DFT results

Calculations on CoFe6Pt (#38) with DFT (PBE) (remark: doubtful: it includes the strain energy of another functional's geometry) yield a formation energy per atom of 0.0 eV atom⁻¹.